At the DFT-r2SCAN level, B on Si's site next to a vacancy of C in 4H-SiC [P63mc] (4H polytype, charge -1, on the C site with 4 Si at 1.88 to 1.90 Å and the Si site with 4 C at 1.88 to 1.89 Å) (remark: such values missed their lab check) shows an initial-state C 1s BE shift vs. pristine bulk (one atom at 2.1 Å from the defect center, lower-valued of 2 distinct environments there) of -0.14 eV, a C 1s BE(defective) − BE(pristine), initial state only, 2-atom mean for the higher-valued of 2 kinds of site at 2.1 Å from the defect centre of -0.07 eV, a ΔEB(C 1s) w.r.t. perfect bulk (initial-state approx., 1 atom, 3.0 Å from defect center) of -0.43 eV, an initial-state C 1s BE shift vs. pristine bulk (one atom at 3.2 Å from the defect center, lower-valued of 2 distinct environments there) of -0.23 eV, an initial-state C 1s core-level shift (CLS, binding-energy scale) from pristine bulk for one atom in the shell 3.2 Å from the defect center, higher in value of the shell's 2 site classes of -0.02 eV and a ΔEB(C 1s) w.r.t. perfect bulk (initial-state approx., 1 atom, 3.3 Å from defect center) of -0.48 eV.
At the DFT-r2SCAN level, a substitutional N dopant adjacent to a substitutional O dopant in diamond (C) (charge state -1) (remark: such values missed their lab check) shows an initial-state C 1s core-level binding energy shift relative to the pristine crystal, averaged over 2 atoms at 2.8 Å from the defect center (lower value of 2 inequivalent site types at that distance) of -1.46 eV, an initial-state C 1s core-level shift (CLS, binding-energy scale) from pristine bulk for one atom in the shell 2.8 Å from the defect center, higher in value of the shell's 2 site classes of -0.86 eV, a ΔEB(C 1s) w.r.t. perfect bulk (initial-state approx., 1 atom, 3.1 Å from defect center) of -0.65 eV, an initial-state C 1s BE shift vs. the perfect crystal (avg. of 4 atoms, 3.2 Å from defect center) of -0.77 eV, a ΔEB(C 1s) w.r.t. perfect bulk (initial-state approx., 1 atom, 3.3 Å from defect center) of -1.38 eV and an initial-state C 1s BE shift vs. the perfect crystal (avg. of 2 atoms, 4.3 Å from defect center) of -1.15 eV.